First-principles data

crystal; symmetry; method; calculated band gap [eV]
Ac2TeSe; P4/mmm; r2SCAN+rVV10; 0.00
OsSbP; P2_1/c; r²SCAN; 0.55